Computed values

Mg5PdZn2 (space group Fmmm), Ni substituting for Pd, 1 in 4 / rev-vdW-DF2 (remark: doubtful: it includes the strain energy of another functional's geometry) / substitution energy 1.40 eV